DFT results

YAl2GaN4 in Pm by r2SCAN => lowest zone-center optical phonon frequency (negative if imaginary) 124.9 cm⁻¹
tetragonal LuGeS in P4/nmm, No. 129 by vdW-DF-cx => calculated band gap E$_g$ 0.00 eV
CdPbGeO4 in Pmc21, -0.8% biaxial strain in the (100) plane by PBEsol => V/N 13.7 A^3/atom
tetragonal BaLi$_2$Te$_2$ in I4/mmm, No. 139 by SCAN+rVV10 => calculated band gap E$_g$ 1.65 eV
Ba5Ta4O15 in P-3m1, +0.8% uniaxial strain along [1-100] by r2SCAN50 => calculated lowest direct bandgap 7.931 eV, energy difference ΔE with respect to the unstrained lattice 0.629 meV per atom, longitudinal stress in uniaxial tension (+) or compression (−) 1.784 GPa
monoclinic SnSi$_4$O$_9$ in C2, No. 5 by PBEsol => calculated lowest direct bandgap 3.438 eV
trigonal Ti$_2$Hf$_2$SSe$_7$ in P3m1, No. 156, (0001) plane strained biaxially by +1% by r2SCAN+D3(BJ) => energy difference ΔE with respect to the unstrained lattice 1.990 meV per atom, average in-plane stress (σ$_{xx}$ + σ$_{yy}$)/2 (tensile > 0) 1.396 GPa
orthorhombic ZnCdMg$_2$Se$_4$ in Amm2, No. 38 by DD-r2SCANH => calculated band gap E$_g$ 3.20 eV
InAl5AsSb5 in P3m1 by HSE06 => calculated lowest direct bandgap 1.192 eV
V4NiGa in Cmmm by r2SCAN => volumetric mass density 7.045 g/cm³, average nearest-neighbor distance 2.541 Å, lattice parameter a 4.299 Å, cell parameter along the b axis 8.398 Å, c 4.338 Å, mean distance d$_{avg}$ of the 14 nearest atoms from the Ni site 2.753 Å
orthorhombic RuCoMn$_2$Y$_2$Ge$_4$ in C222, No. 21 by r2SCAN (remark: without LO-TO splitting) => maximum zone-center phonon frequency (no LO-TO splitting) 287 cm⁻¹
tetragonal SnHgCdGeAs$_4$ in I$\bar{4}$, No. 82 by HSEsol => average DOS within approximately ±0.4 eV of the Fermi level 0.058 states/eV per atom, formation energy referenced to the I$\bar{4}$2m phases of Cd$_2$SnGeAs$_4$ and Hg$_2$SnGeAs$_4$ 0.444 meV per atom
tetragonal Al$_2$ScN$_3$ in I$\bar{4}$m2, No. 119 by TPSS (remark: doubtful) => hole conductivity effective mass (directional harmonic mean) 1.767 m_0
AuGeAs2 in C2/m, at 20 GPa by PBEsol => V/N 16.4 A^3/atom
TaIr2Ga in I4/mmm by r2SCAN => ρ$_{0λ}$ within the basal plane 69.96 10⁻¹⁶ Ω m², ρ$_{0λ}$ along c 17.61 10⁻¹⁶ Ω m²
rhombohedral Zn$_2$ScSbO$_6$ in R3, No. 146, +2.4% [0001] uniaxial strain by DD-RSH-CAM => calculated lowest direct bandgap 5.837 eV
trigonal CsGeSbI$_6$ in P312, No. 149, at p = 2 GPa by LDA => calculated lowest direct bandgap 1.838 eV
SrHOCl in P63mc by SevenNet-0 (machine-learned potential) => V/N 19.3 A^3/atom
Ba3MoO6 in C2/m by AM05 => hole conductivity effective mass (directional harmonic mean) 1.840 m_0
SnCdSeTe in P63mc, on the lattice of SnZnSeTe by MS1 => calculated lowest direct bandgap 0.710 eV
Ti2Ag in I4/mmm, -1.5% uniaxial strain along [001] by SevenNet-l3i5 (machine-learned potential) => V/N 17.4 A^3/atom
monoclinic AgYS$_2$ in C2, No. 5 by PBE0 => calculated lowest direct bandgap 4.020 eV
hexagonal CaCsCO$_3$F in P$\bar{6}$m2, No. 187 by PBEsol => static dielectric constant κ 10.1
YGaF6 in Fm-3m by HSE06 => V/N 16.7 A^3/atom
tetragonal GaZr$_2$Sb$_3$ in P$\bar{4}$m2, No. 115 by HISS (remark: without LO-TO splitting) => maximum zone-center phonon frequency (no LO-TO splitting) 210 cm⁻¹
trigonal Al$_5$ScN$_6$ in P31m, No. 157 by PBEsol (remark: doubtful) => hole conductivity effective mass (directional harmonic mean) 1.144 m_0
Ca6Mg3Ag2Au in Cmmm by PET-OMAD-S (machine-learned potential) => G$_H$ 16.66 GPa, Young's modulus E in the Hill approximation 42.81 GPa, highest zone-center phonon frequency of the computed cell 199.5 cm⁻¹, formation energy referenced to the P4/mmm phases of Ca$_2$MgAu and Ca$_2$MgAg -1.228 meV per atom, Poisson's ratio (Voigt–Reuss–Hill average) 0.285, longitudinal sound speed in the polycrystalline material 3.831 km/s
tetragonal HgAg$_2$GeS$_4$ in I$\bar{4}$2m, No. 121, (001) plane strained biaxially by -1% by HSE06 => lowest zone-center optical phonon frequency (negative if imaginary) 29.80 cm⁻¹
tetragonal MgRb$_2$SiSe$_4$ in I$\bar{4}$2m, No. 121, lattice fixed to that of Rb$_2$MgSiS$_4$ by r2SCAN (remark: without LO-TO splitting) => maximum zone-center phonon frequency (no LO-TO splitting) 434 cm⁻¹
hexagonal ScBC in P6$_3$/mmc, No. 194 by PBEsol => ΔE$_f$ -0.72 eV atom⁻¹
tetragonal Cs$_2$SeI$_4$ in I4/mmm, No. 139 by PBEsol (remark: without LO-TO splitting) => maximum zone-center phonon frequency (no LO-TO splitting) 152 cm⁻¹
monoclinic Ag$_3$ScY$_2$O$_6$ in C2/m, No. 12 by r2SCAN => static dielectric constant κ 10.8